crystal, space group, case, theory, remark, result
Pd4CuGa, C2/m, -, PET-OMAD-S (machine-learned potential), -, G_Hill 54.63 GPa; VRH Young's modulus 148.3 GPa; Poisson's ratio (Hill) 0.358; isotropic aggregate V_P 4.698 km s⁻¹; transverse elastic wave velocity in the polycrystal 2.210 km s⁻¹; Debye characteristic temperature from elastic data 308.5 K
Ru4IrCo, P3m1, -, PBEsol+DMFT, -, largest local d moment surviving at long times in the paramagnet 0.583 μ_B; largest instantaneous d-shell moment m_inst 1.600 μ_B; quasiparticle mass enhancement factor m*/m_b 1.495
Y4PSe2O, P2/m, -, r²SCAN, -, theoretical band gap 0.00 eV
FeCoC, P2/m, FM configuration, HSE06, -, magnetic moment per atom 0.47 μB/atom
Hf4NbS8Te2, P3m1, -, rVV10, -, elastic constant C33 44.50 GPa; elastic constant C44 10.40 GPa; Poisson's ratio (Hill) 0.242
orthorhombic LaInO3, Pnma, +1.2% biaxial strain in the (001) plane, r²SCAN, -, conduction-band effective mass 0.47 m0
CdZrN2, I41/amd, -, PET-OMat-S (machine-learned potential), -, atomic volume 13.2 Å³/atom
Fe3Co3Pt4, P3m1, -, HSE12s, -, theoretical band gap 0.00 eV
C4H4N8O2, P2_1/c, -, HSE06+D3, -, theoretical direct band gap 3.594 eV; hole effective mass (harmonic mean over directions) 3.578 m0
Be2SnSiP4, I-4, -, r²SCAN, -, atomic volume 18.2 Å³/atom
Ru2CuNiAl4, P4mm, -, r²SCAN, -, density 6.981 g/cm3; ⟨d_NN⟩ 2.518 angstrom; unit-cell parameter a 3.008 angstrom; c-axis length 11.36 angstrom; mean Cu-site bond distance (CN = 14) 2.729 angstrom
InGa2Al3N6, P3m1, -1.5% biaxial strain in the (0001) plane, PBEsol, doubtful, static k value 9.9